Simulation summary

Within rev-vdW-DF2, N2H4 adsorbed on Mo(321) in the presence of 1.2 preadsorbed ethylbenzene molecules per nm² (1.67 nm² cell, PhEt: ethylbenzene) is found to have a shortest interfacial N–Mo bond, adsorbate N to surface Mo of 2.28 Å, a maximum N-H bond length within the adsorbate of 1.04 Å and an intra-adsorbate N–N bond length of 1.47 Å.